PBEsol run on PdTiS2 (P-6m2, no. 187) (remark: without LO-TO splitting) finished: highest Γ-point phonon frequency = 490 cm-1
MACE-MPA-0 (machine-learned potential) run on MoAlB4 (P6/mmm) finished: elastic stiffness c44 = 41.55 GPa, νH = 0.352, longitudinal acoustic velocity (polycrystalline average) = 9.393 km s⁻¹, vt (polycrystal) = 4.491 km s⁻¹, Debye temperature derived from elastic moduli = 730.4 K
r2SCAN run on cubic V3Si, -0.8% uniaxial strain along [111] (remark: without LO-TO splitting) finished: highest Γ-point phonon frequency = 356 cm-1
HSE06 run on In10PN (P2/m, no. 10), on the lattice of Y10PN finished: calculated electronic band gap = 0.00 eV
r2SCAN run on HfSeH2 (Pmn2_1, no. 31), -2% uniaxial strain along [100] finished: volume per atom = 11.8 A^3/atom
optB88-vdW run on ordered Mg0.2Zn0.8S0.2Se0.8 (I-4m2, no. 119), -1% uniaxial strain along [001] finished: volume per atom = 23.3 A^3/atom
HISS run on Hg2Zn3S3Te2 (R3m) finished: calculated smallest direct gap = 0.341 eV
SevenNet-0 (machine-learned potential) run on ordered Ba0.5Sr2.5OS2 (Cm, no. 8) finished: bulk modulus B0 = 54 GPa
PBEsol run on wurtzite InP (P63mc), -1.6% uniaxial strain along [11-20] finished: strain energy = 1.819 meV atom⁻¹, σ (uniaxial, tension positive) = -1.441 GPa
optB88-vdW run on Ag3O (P-31m, no. 162) finished: formation energy = -0.18 eV/atom
PBEsol run on CuInSn (P63mc) finished: density of electronic states g(E) within roughly 0.2 eV on either side of the Fermi level = 0.424 states/eV per atom, orientationally averaged unscreened plasma frequency = 7.553 eV, Drude ħω_p (ab-plane component) = 7.676 eV, Drude plasma energy ħω_p along the c axis = 7.300 eV, orientationally averaged ρλ figure of merit = 9.352 10⁻¹⁶ Ω m², basal-plane resistivity scaling figure of merit (ρ0λ) = 9.310 10⁻¹⁶ Ω m²
HSE06 run on GaCo2Sr2Ge (P4mm, no. 99) finished: calculated electronic band gap = 0.00 eV
PET-OMAD-S (machine-learned potential) run on In3BP4 (Pmm2, no. 25) finished: formation energy = -0.07 eV/atom
PBEsol run on Al3B2As5 (Imm2, no. 44), +1.5% biaxial strain in the (100) plane finished: calculated smallest direct gap = 0.659 eV
r2SCAN run on tetragonal Ni3Ta, -2.4% biaxial strain in the (001) plane finished: strain component in the direction normal to (001) = 2.404 %
r2SCAN run on InGa3Al2P6 (Pmm2) finished: calculated smallest direct gap = 1.704 eV